1. O2 Si1 (No. 152), cleavage fracture on (10-10) planes, α-quartz structure, a corrugated cut whose sides interlock by 1.15 Å, with O outermost on both sides, reconstructed in a cell of 7.31 × 7.31 Å at 96°: r²SCAN (remark: not checked against measurements; the slab may have begun to change phase, so it may depend on the thickness; may depend on the slab's thickness) ideal work of separation to form two relaxed surfaces in the most favorable configuration found with r2SCAN 1.882 J m-2